First-principles data

| Formula | Space group | Case | Theory | Remark | Surface formation energy [J m-2] |
|---|---|---|---|---|---|
| Na3BP2 | P21/c | (11-1)-oriented surface | DFT (r2SCAN) | - | 0.36 |
| Zr9Mo4B | P63/mmc | (11-20) surface | DFT (r2SCAN) | - | 2.11 |
| RbPt4Sn12 | Im-3 | (310)-oriented surface | DFT (r2SCAN) | - | 0.72 |
| Nd3InS6 | Pnnm | (010)-oriented surface | r²SCAN+rVV10 | - | 1.07 |
| LuMoO4 | C2/c | (010)-oriented surface | DFT (r2SCAN) | - | 0.84 |
| Rb2AlF5 | P4/mmm | (100) surface | DFT (r2SCAN) | - | 0.28 |
| Sc3AlO6 | R-3 | (21-31)-oriented surface | r²SCAN+rVV10 | - | 1.71 |
| Mg4NiIn | Immm | (001)-oriented surface, non-spin-polarized | DFT (r2SCAN) | - | 0.75 |
| Rb6Si10O23 | Amm2 | (011)-oriented surface | DFT (r2SCAN) | - | 1.10 |
| PrZnSbO | P4/nmm | (101)-oriented surface | r²SCAN+rVV10 | - | 0.93 |
| A15 V3Co | - | (110)-oriented surface, non-spin-polarized | DFT (r2SCAN) | - | 3.42 |
| luzonite Ga0.75Al0.25As | - | (110)-oriented surface | DFT (r2SCAN) | - | 0.75 |
| YNi4Cu8 | I4/mmm | (310) surface, no spin | DFT (r2SCAN) | - | 1.88 |
| KRuF6 | R-3m | (11-20)-oriented surface | DFT (r2SCAN) | - | 0.11 |
| PrTl2 | Cmmm | (010)-oriented surface | DFT (r2SCAN) | - | 0.68 |
| Ho2MgGeO6 | P21/c | (10-1)-oriented surface | DFT (r2SCAN) | - | 1.66 |
| RbSH | P21/m | (110) surface | DFT (r2SCAN) | - | 0.12 |
| Ag2B2SeS3 | C2 | (001) surface | DFT (r2SCAN) | - | 0.30 |
| Ba4ZnO | Cmcm | (310)-oriented surface | DFT (r2SCAN) | - | 0.31 |
| AcHf2N3 | P-3m1 | (0001)-oriented surface | DFT (r2SCAN) | - | 1.26 |
| Zr2NiGe2 | C2/m | (10-1)-oriented surface, non-spin-polarized | DFT (r2SCAN) | - | 1.92 |
| LaS5 | Cmcm | (010)-oriented surface | r²SCAN+D4 | perhaps lowered by a distortion | 0.14 |
| MgGa2SnN4 | Pmn21 | (100)-oriented surface | r²SCAN+rVV10 | - | 2.00 |
| LiSrN | P42/mmc | (101)-oriented surface | r²SCAN+rVV10 | may be polar | 0.95 |
| GaSb2Te | P4/mmm | (110)-oriented surface | r²SCAN+rVV10 | - | 0.41 |
| ordered Mg0.5Hg0.25Cd0.25Se | I-42m | (102)-oriented surface | DFT (r2SCAN) | - | 0.40 |
| CuAlGeS4 | I-4 | (100)-oriented surface | DFT (r2SCAN) | - | 0.58 |
| DySbTe3 | R3m | (11-20)-oriented surface | r²SCAN+rVV10 | - | 0.63 |
| Mn3Fe13 | Amm2 | (102)-oriented surface | DFT (r2SCAN) | - | 2.35 |
| GeSbTe3 | R-3 | (0001)-oriented surface | r²SCAN+rVV10 | - | 0.15 |
| Mg2Zn3Se5 | C2 | (42-1) surface | DFT (r2SCAN) | - | 0.47 |
| YAu | Cmcm | (010) surface | DFT (r2SCAN) | - | 1.05 |